{"compound": "wurtzite-derived ZnTiN2", "method": "DD-r2SCANH with spin-orbit coupling", "Eg^dir − Eg (DD-r2SCANH) [eV]": 0.42}
{"compound": "rhombohedral ScIn3S6", "space_group": "No. 146", "method": "DD-r2SCANH with spin-orbit coupling", "Eg^dir − Eg (DD-r2SCANH) [eV]": 0.12}
{"compound": "tetragonal CuIn2PS2", "space_group": "No. 119", "method": "DD-r2SCANH with spin-orbit coupling", "Eg^dir − Eg (DD-r2SCANH) [eV]": 0.00}
{"compound": "hexagonal ordered GaSe0.75S0.25", "space_group": "No. 186", "method": "DD-r2SCANH with spin-orbit coupling", "Eg^dir − Eg (DD-r2SCANH) [eV]": 0.03}
{"compound": "Ga4AsP3", "space_group": "Amm2", "method": "DD-r2SCANH with spin-orbit coupling", "Eg^dir − Eg (DD-r2SCANH) [eV]": 0.10}
{"compound": "dolomite CaMg(CO3)2", "space_group": "No. 148", "method": "DD-r2SCANH", "Eg^dir − Eg (DD-r2SCANH) [eV]": 0.53}
{"compound": "cubic Ca6TiO8", "space_group": "No. 225", "method": "DD-r2SCANH", "Eg^dir − Eg (DD-r2SCANH) [eV]": 0.00}
{"compound": "tetragonal Mg2CdO3", "space_group": "No. 139", "method": "DD-r2SCANH with spin-orbit coupling", "Eg^dir − Eg (DD-r2SCANH) [eV]": 1.47}
{"compound": "tetragonal PrZnSbO", "space_group": "No. 129", "method": "DD-r2SCANH", "remark": "4f levels left out", "Eg^dir − Eg (DD-r2SCANH) [eV]": 0.00}
{"compound": "monoclinic Sr4SnN4", "space_group": "No. 15", "method": "DD-r2SCANH with spin-orbit coupling", "Eg^dir − Eg (DD-r2SCANH) [eV]": 0.05}
{"compound": "orthorhombic Sc2GeO5", "space_group": "No. 38", "method": "DD-r2SCANH with spin-orbit coupling", "Eg^dir − Eg (DD-r2SCANH) [eV]": 0.00}
{"compound": "pyrochlore La2Hf2O7", "space_group": "Fd-3m", "method": "DD-r2SCANH with spin-orbit coupling", "Eg^dir − Eg (DD-r2SCANH) [eV]": 0.00}
{"compound": "HfO2", "space_group": "P42/nmc", "method": "DD-r2SCANH with spin-orbit coupling", "Eg^dir − Eg (DD-r2SCANH) [eV]": 0.07}
{"compound": "rhombohedral ordered Sr0.25Ca0.75O", "space_group": "No. 166", "method": "DD-r2SCANH with spin-orbit coupling", "Eg^dir − Eg (DD-r2SCANH) [eV]": 0.34}
{"compound": "glaserite-type Tl2MoO4", "method": "DD-r2SCANH with spin-orbit coupling", "Eg^dir − Eg (DD-r2SCANH) [eV]": 0.21}
{"compound": "tetragonal PbBiO2I", "space_group": "No. 107", "method": "DD-r2SCANH with spin-orbit coupling", "Eg^dir − Eg (DD-r2SCANH) [eV]": 0.20}